Simulation summary

Crystal; Symmetry; System; measured; Theory; Remark; Electron-phonon coupling constant λ; Electron mean free path λ (300 K) [nm]
TaMoAs2; Imm2; +2% biaxial strain in the (100) plane; -; PBEsol; -; 0.312; 7.040
rocksalt tantalum carbide; Fm-3m; +0.8% biaxial strain in the (110) plane; unstrained TaC (Fm-3m): electron–phonon coupling constant = 0.62; r2SCAN; doubtful; 1.044; 3.341
PtAu3; Pmm2; -; -; PBEsol; -; 0.172; 22.61
ScZr3N4; Pm-3m; -; -; PBEsol; -; 0.527; 7.827